We ran r2SCAN+rVV10 on the etch step (*Si)2SnF2 + HF(g) → (*Si)SnF3 + *SiH (HF breaking the Sn-Si back bond; once the site has reacted with 1 F2; Sn in place of the reacting Si atom) on Si(100)(2×1) with two F atoms per dimer (one on each Si) (1.18 nm² cell) (remark: this method missed its lab check on barriers) and found that its activation energy Ea with respect to the adsorbed reactant state is 1.53 eV, its transition state energy ETS referenced to the free reactants is 1.06 eV and its backward barrier is 1.26 eV.
When the etch step (*O)3Si(CF3) + HF(g) + H2O(g) → (*O)2SiF(CF3) + *OH + H2O(g) (HF breaking the Si-O back bond, with H2O as the proton's relay) on hydroxylated α-cristobalite SiO2(101) (4.9 OH/nm², single silanols) (1.63 nm² cell) is calculated with HSE06-D3(BJ)//r2SCAN+rVV10 with a CCSD(T) cluster correction (remark: r2SCAN+rVV10 missed its lab check on barriers; a lower path may exist; the saddle may be that of another motion), the activation energy Ea with respect to the adsorbed reactant state is 1.57 eV and the transition state energy ETS referenced to the free reactants is 0.39 eV.